First-principles data

Compound	Symmetry	Case	Method	Remark	Energy of substitution [eV]
MoTaS₃Te	Pm, monoclinic	N dopant on a S site (site 1 of 6), 1 in 12	vdW-DF3-opt2	-	1.82
Mg2Ni3O8	C2/m	N substituting for O (next to 1 Mg and 2 Ni), 1 in 16	r2SCAN+rVV10	-	3.43
Sn3GeO8	Pmmm	P substituting for O (site 4 of 4), 1 in 16	LAK	doubtful: it includes the strain energy of another functional's geometry	7.13
AlRuMnTi	F-43m, cubic	Zn dopant on a Mn site, 1 in 8	PBEsol	-	-0.19
Y₃Se₂	P-3m1, trigonal	S dopant on a Se site, 1 in 14	SevenNet-0 (machine-learned potential)	-	-0.43
GeSe₂ (germanium(IV) selenide)	C2/m, monoclinic	Cl dopant on a Se site, 1 in 24	rVV10	-	-0.33
β-cadmium(II) oxalate	-	B dopant on a C site, 1 in 8	r2SCAN	-	-0.56
atokite (SnPd₃)	-	Ga dopant on a Sn site, 1 in 8	LDA	doubtful: it includes the strain energy of another functional's geometry	0.33
Sb₂AsS₂	C2/m, monoclinic	Ag dopant on a Sb site (3-fold site), 1 in 12	r2SCAN+D3(BJ)	-	1.68
Ga₂CuTa	P4/mmm, tetragonal	Mo dopant on a Ta site, 1 in 8	PET-MAD-S 1.6 (machine-learned potential)	-	0.31
MnAl12	Im-3	Fe substituting for Mn, 1 in 4	HSE06	-	-0.33
Cs4Au2AsBi	Amm2	Ge substituting for Bi, 1 in 4	SOGGA	doubtful: it includes the strain energy of another functional's geometry	0.99
InCuAg₄	P4/mmm, tetragonal	Pd dopant on an Ag site (13-fold site), 1 in 16	r2SCAN+SOC	doubtful: it includes the strain energy of another functional's geometry	-0.45
AlGa₅N₅As	Cm, monoclinic	O dopant on a N site (site 3 of 5), 1 in 15	SevenNet-l3i5 (machine-learned potential)	-	-1.27
Pd₃CaSr₂Sb₄	C222, orthorhombic	In dopant on a Pd site (8-fold site), 1 in 9	PBEsol	-	0.23
Ge₃Te₄	R-3m, rhombohedral	Pb dopant on a Ge site (site 1 of 2), 1 in 12	rev-vdW-DF2	doubtful: it includes the strain energy of another functional's geometry	-0.05